crystal, system, method, remark, ¹¹⁵In Fermi contact hyperfine coupling [MHz], principal ¹¹⁵In hyperfine coupling constant of least magnitude [MHz], principal hyperfine parameter Aii of ¹¹⁵In (second largest in magnitude) [MHz], principal ¹¹⁵In hyperfine coupling constant of greatest magnitude [MHz]
In-Ga-O in the amorphous phase (In:Ga at. ratio 1:1), "In atom (neighbours O at 2.05, 2.15 and 2.30 Å; nearest metal Ga at 3.18 Å; 3.12 Å from the defect) with the most spin in its sphere at an O vacancy holding one H (charge 0; as H on metal; the missing O was bonded to 3 In and 1 Ga; nearest metals Ga at 2.1 Å, In at 2.5 Å, In at 2.7 Å, In at 3.2 Å and In at 3.2 Å)", LAK on r²SCAN geometries, not checked against measurements; a learned potential made the glass; the isotropic part lacks core polarization; this form is never the stable one in HSE06, 7346, 7238, 7241, 7560
amorphous InGaZnO4 (cooled at 270 K/ps), "In atom (neighbours O at 2.05, 2.10, 2.21, 2.25 and 2.26 Å; nearest metal Ga at 3.01 Å; 4.67 Å from the defect) at an O vacancy holding one H (charge 0; as H on metal; the missing O was bonded to 1 In and 3 Zn; nearest metals Zn at 1.9 Å, Zn at 2.1 Å, Zn at 2.3 Å, In at 2.5 Å and Ga at 3.7 Å)", HSE06 on r²SCAN geometries, not checked against measurements; a learned potential made the glass; the structure isn't a minimum in HSE06; this method's Ga and In couplings were 30 to 70% too small in two measured radicals; the isotropic part lacks core polarization; this form is never the stable one in HSE06, 265, 251, 254, 290